At the r2SCAN+rVV10 level, a Sn-on-As substitution (site 1 of 4) in monoclinic ordered AlAs0.875Sb0.125 (space group C2) (3.57% Sn doping) shows a net spin moment of the cell of 1 μB and a largest spin moment on one atom of 0.279 μB.
According to Tersoff (force field), the (11-20) surface of CSi7 (space group R3m) (9.1 Å film) has a surface energy of 0.80 J/m².
According to PBEsol, the (001) surface of Fe2As (space group P4/nmm) (11.6 Å film) has a mean distance to the nearest neighbour of 2.385 Å, a distance between the film's outermost nuclei of 9.166 Å and a shortest distance between two atoms of 2.315 Å.
At the optB88-vdW level, an ultrathin sheet of Bi1 Ga1 Ge1 Se4 shows an ionization potential of 5.60 eV.
At the LAK level, a C-on-B substitution in hexagonal rhenium diboride (1 in every 16 substituted) shows a density of states within about 0.4 eV of the Fermi level of 0.173 states/eV per atom.
According to PET-OMAD-S (machine-learned potential), the (100) surface of CaZn2Ge2 (space group P4/nmm) (4.2 Å film) has a surface energy of 0.78 J/m².
At the r²SCAN level, an ultrathin sheet of trigonal Hf1 S1 Se1 (space group P3m1) (2-layer slab) (remark: doubtful) shows an electron affinity of 5.02 eV.
At the SevenNet-0 (machine-learned potential) level, an orthorhombic Al6 Co1 Ni1 Ru4(0 1 0) slab (space group Cmmm) (12.4 Å thick) shows a surface energy of 2.10 J/m².